Q: What does mBEEF give for HgGeBi2 in I-42d (+1.6% axial strain along [110] at fixed cross-section)?
A: The N(E) within ~0.2 eV of E_F is 0.186 states/eV per atom.

Task: estimate the DFT (PBEsol) result for tantalum tungsten nitride (TaWN2) in P-6m2.
Answer: frequency of the lowest Γ-point optical mode (negative values denote imaginary frequencies) 128.9 cm-1

Task: estimate the r2SCAN+D3(BJ) result for C28H14Cl2N4 in P-1 (+1.5% biaxial strain parallel to (001)).
Answer: frequency of the lowest Γ-point optical mode (negative values denote imaginary frequencies) 44.08 cm-1

Q: What does r2SCAN meta-GGA give for Rb3NbSe3Te in Cm (53% unlike-species pairs, Cm ordering)?
A: The volume is 37.9 Å³/atom.

Q: What does r2SCAN meta-GGA give for RbAmO2F2 in R-3m (+2.25% biaxial strain parallel to (11-20)) (remark: doubtful: the cells may be in different spin or electronic states, so their differences needn't come from the stated change)?
A: The largest local magnetic moment (spin contribution) is 3.487 μB, the energy relative to the unstrained structure is -5.756 meV/atom and the average in-plane stress (tensile positive) is 0.732 GPa.

Task: estimate the SevenNet-l3i5 (machine-learned potential) result for yttrium hafnium tantalum oxide (YHfTaO6) in P-31c.
Answer: polycrystalline shear modulus in the Voigt-Reuss-Hill approximation 71.53 GPa, isotropic Young's modulus in the Voigt–Reuss–Hill (VRH) scheme 184.7 GPa, elastic modulus C11 301.1 GPa, elastic modulus C12 139.6 GPa, elastic modulus C13 95.92 GPa and elastic modulus C33 156.2 GPa

Task: estimate the rev-vdW-DF2 result for tin tantalum vanadium sulfide (SnTaVS6) in P-31c.
Answer: volume 20.4 Å³/atom

Task: estimate the HSE06 hybrid DFT result for RbTlLi2Cd2Te4 in C222.
Answer: CBM effective mass 0.39 m_0

Q: What does r2SCAN+SOC give for BaPd2Zn intermetallic in Pmmn (remark: doubtful: it includes the strain energy of another functional's geometry)?
A: The ΔE_f is -0.59 eV atom⁻¹.

Task: estimate the rVV10 result for C7Cl5N in Pc.
Answer: CBM effective mass 2.34 m_0

Task: estimate the r2SCAN meta-GGA result for 87R-SiC in R3m (+0.75% uniaxial deformation along [1-100]).
Answer: calculated minimum vertical band gap 3.487 eV
Experimentally, unstrained SiC (cubic, F-43m) has a smallest direct gap of 6.0 eV (300 K).

Task: estimate the BEEF-vdW result for Ga5N2PSb2 in R3m (at p = 10 GPa).
Answer: N(E) within ~0.2 eV of E_F 0.273 states/eV per atom

Task: estimate the GAM result for Sn3Si3C8 in R3m (at p = 3 GPa).
Answer: calculated band gap 0.00 eV

Task: estimate the DFT (PBEsol) result for ScPd2Al3 intermetallic in P6/mmm.
Answer: N(E) within ~0.2 eV of E_F 0.431 states/eV per atom, polycrystalline shear modulus in the Voigt-Reuss-Hill approximation 71.42 GPa, isotropic Young's modulus in the Voigt–Reuss–Hill (VRH) scheme 180.5 GPa, elastic modulus C11 202.8 GPa, elastic modulus C12 74.49 GPa and elastic modulus C13 79.93 GPa

Q: What does v2-sregTM give for zirconium niobium manganese germanide (ZrNbMn2Ge2) in P4mm (constrained to the ZrNbV2Ge2 lattice)?
A: The total magnetic moment per atom is 0.75 μB/atom.

Task: estimate the evGW0@r2SCAN result for CuNbS3 in R-3.
Answer: calculated minimum vertical band gap 0.606 eV and median optical transition energy 1.534 eV

Task: estimate the r2SCAN meta-GGA result for Mn4GaPb3 intermetallic in R3.
Answer: calculated density 9.080 g/cm3, mean distance to the closest neighbouring atom 2.736 angstrom, a-axis lattice constant 7.837 angstrom, c-axis length 9.398 angstrom and average distance from the Pb site to its 13 nearest neighbors 3.190 angstrom

Q: What does SevenNet-l3i5 (machine-learned potential) give for strontium rhodium nickel silicide (Sr2RhNiSi2) in P-4m2?
A: The incompressibility is 25 GPa.

Q: What does MS-B86bl give for MnNi2Li intermetallic in Fm-3m (constrained to the MnPd2Li lattice)?
A: The total magnetic moment per atom is 1.28 μB/atom.

Task: estimate the DFT-LDA result for In2Te2ClBr in Cm (remark: doubtful: it includes the strain energy of another functional's geometry).
Answer: ΔE_f -0.63 eV atom⁻¹

Task: estimate the r2SCAN meta-GGA result for LaPdGa2 intermetallic in Cmcm.
Answer: volume 21.3 Å³/atom

Task: estimate the r2SCAN0 result for strontium bismuth oxide (SrBi2O4) in C2/m.
Answer: calculated band gap 4.70 eV

Task: estimate the r2SCAN+SOC result for lithium titanium zirconium oxide (LiTiZr2O6) in I4/m (constrained to the LiTiPb2O6 lattice).
Answer: calculated band gap 0.00 eV

Q: What does DFT (PBEsol) give for In4AsSb3 in I-42m?
A: The ΔE_f is -0.11 eV atom⁻¹.